Calculations on an In atom (bonded to 6 O; to 5 O without the defect; 3.91 Å from the defect) at interstitial H (charge -1; as H on metal; nearest metals In at 1.8 Å, In at 2.0 Å, In at 2.4 Å, In at 3.2 Å and In at 3.6 Å) in amorphous mixed oxide of indium, gallium and zinc in the atomic proportions 4:1:1 with r2SCAN (remark: not checked against measurements; a learned potential made the glass; the structure isn't a minimum in HSE06; usually not the lowest form at this charge; includes a lasting rearrangement of the glass; without the cell's charged background, about 0.2 eV higher per unit of positive charge; with the core hole its sign may differ) yield an initial-state In 1s binding-energy shift (relative to its element's mean in the defect-free film) of -0.13 eV and an initial-state In 1s binding-energy shift (relative to the same atom without the defect) of -0.27 eV.

With r2SCAN, we obtain for C at the Σ3 (112)[1-10] symmetric tilt grain boundary in fcc Ir (most stable site, one solute atom per 0.72 nm²) a shortest C-Ir distance from the solute of 2.03 Å, a Bader charge of the C solute of -0.57 e and a Voronoi volume of the C solute of 9.5 Å³.